First-principles data

## Sc<sub>2</sub>Te<sub>3</sub> (Fddd)
DFT-HSE06 results
net spin moment: 0.00 Bohr magnetons per atom

## AsCuMg (F-43m)
DFT-r2SCAN results
net spin moment: 0.00 Bohr magnetons per atom

## CaCd<sub>4</sub>Mg (F-43m)
DFT-r2SCAN results
net spin moment: 0.00 Bohr magnetons per atom

## CaCdO<sub>2</sub> (R-3m)
DFT-r2SCAN results
net spin moment: 0.00 Bohr magnetons per atom

## KNbO<sub>6</sub>W (R3m)
DFT-r2SCAN results
net spin moment: 0.00 Bohr magnetons per atom

## AsSr<sub>2</sub> (R-3m)
r²SCAN+rVV10 results
net spin moment: 0.00 Bohr magnetons per atom

## CsTe<sub>6</sub>Zr<sub>2</sub> (Immm)
r²SCAN+rVV10 results
net spin moment: 0.00 Bohr magnetons per atom

## KN<sub>2</sub>Ta (Pna2<sub>1</sub>)
DFT-r2SCAN results
net spin moment: 0.00 Bohr magnetons per atom

## CuBe (P213)
DFT-r2SCAN results
net spin moment: 0.00 Bohr magnetons per atom

## KN<sub>2</sub>Na<sub>2</sub>Ni<sub>2</sub> (P4/mbm)
r²SCAN+rVV10 results
net spin moment: 0.00 Bohr magnetons per atom

## LaOs<sub>2</sub>Si<sub>2</sub> (I4/mmm)
r²SCAN+rVV10 results
net spin moment: 0.00 Bohr magnetons per atom

## Cd<sub>3</sub>Ge<sub>5</sub>Pt<sub>4</sub> (P-43m)
DFT-PBEsol results
net spin moment: 0.00 Bohr magnetons per atom

## Ac<sub>3</sub>Te<sub>4</sub> (I-43d)
DFT-r2SCAN results
net spin moment: 0.00 Bohr magnetons per atom

## Ge<sub>2</sub>PdS<sub>2</sub> (R-3)
DFT-r2SCAN results
net spin moment: 0.00 Bohr magnetons per atom

## InO<sub>6</sub>SbZn<sub>2</sub> (R3)
DFT-r2SCAN results
net spin moment: 0.00 Bohr magnetons per atom

## hexagonal B<sub>2</sub>Ta
DFT-PBEsol results
net spin moment: 0.00 Bohr magnetons per atom